Q: What does DFT (r2SCAN) give for a nanosheet of AlClS [#156] (3 layers) (remark: doubtful)?
A: The E_vac − E_CBM is 7.02 eV.

Task: estimate the DFT (PBEsol) result for a (100)-oriented surface of RbLi2F3 (rubidium lithium fluoride) [#139] (9.6 Å film).
Answer: E_vac − E_CBM 0.94 eV

Task: estimate the r2SCAN+D3(BJ)-ATM+SOC result for a nanosheet of ordered In0.5Ga0.5S0.5Te0.5 [#160] (2 layers) (remark: doubtful).
Answer: E_vac − E_CBM 4.87 eV

Q: What does DFT (r2SCAN) give for a (101)-oriented AlPo2Tl surface [#140] (8.1 Å film)?
A: The E_vac − E_CBM is 3.36 eV.

Task: estimate the HSE12s result for the V_Se[0] defect in a sheet of I2Mg2Se (35-atom cell).
Answer: E_vac − E_CBM 3.25 eV

When GeTe (R3m) is measured, the electron affinity is 4.2 eV (2e+20 carriers per cm³, from Al-Al2O3-GeTe junction, tunnelling).
Task: estimate the rev-vdW-DF2 result for a nanosheet of germanium monotelluride [#19] (1 layer).
Answer: E_vac − E_CBM 3.83 eV

Task: estimate the hybrid DFT (HSE06) result for a (001) thin film of CdHfF6 (cadmium hafnium fluoride) (about 8 Å thick, with H for the outermost F).
Answer: E_vac − E_CBM 3.73 eV

Q: What does PBEsol+D3 give for a nanosheet of BiSbTe3 [#160] (1 layer)?
A: The E_vac − E_CBM is 4.46 eV.

Q: What does SCAN give for a (100)-oriented orthorhombic beryllium silicon nitride surface [#33] (12.4 Å film)?
A: The E_vac − E_CBM is 3.12 eV.

Q: What does mBEEF give for a (010)-oriented CoPTe surface [#14] (5.8 Å film)?
A: The E_vac − E_CBM is 4.85 eV.

Q: What does hybrid DFT (HSE06) give for the (100) surface of KNa2P [Pmmn] (4.9 Å film)?
A: The E_vac − E_CBM is 2.07 eV.

Task: estimate the DFT (PBEsol) result for a (001)-oriented surface of potassium tetrachloroferrate(III) [#14] (9.7 Å film).
Answer: E_vac − E_CBM 5.81 eV

Task: estimate the rev-vdW-DF2 result for a nanosheet of ordered SnS0.5Se1.5 [#166] (1 layer).
Answer: E_vac − E_CBM 5.58 eV

Q: What does PBEsol+D3(BJ) give for the (100) surface of MgGa2SiN4 [I-42m] (9.1 Å film)?
A: The E_vac − E_CBM is 5.64 eV.

Task: estimate the DFT (r2SCAN) result for a (11-20)-oriented surface of Li2SrSe2 (lithium strontium selenide) [#164] (8.6 Å film).
Answer: E_vac − E_CBM 1.71 eV

Task: estimate the DFT (PBEsol) result for a (100)-oriented surface of CuIrS2 (copper iridium sulfide) [#12] (5.8 Å film) (remark: doubtful: the cells may differ in a second way, such as a distortion that only some of them made, so their differences needn't come from the stated change).
Answer: E_vac − E_CBM 3.93 eV